With r2SCAN, we obtain for Ni5Sn7 (I4mm) a N_3d(EF) of Ni in states/(eV·Ni atom) of 0.37, a N_5s(EF) of Sn in states/(eV·Sn atom) of 0.081 and a N_5p(EF) of Sn in states/(eV·Sn atom) of 0.22.
Calculations on Ba2 Cr1 Np1 S6 (#12) with HSE06 yield a calculated band gap Eg of 0.86 eV.
With r²SCAN+U, we obtain for Sc2CrSbO8 (Cmmm) a magnetisation μ0M of 0.086 T.
With r²SCAN+rVV10, we obtain for As4 Ca1 La2 Y1 (#10) a minimum Y–As interatomic distance of 2.95 angstrom, a minimum Ca–As interatomic distance of 3.00 angstrom and a minimum La–As interatomic distance of 3.03 angstrom.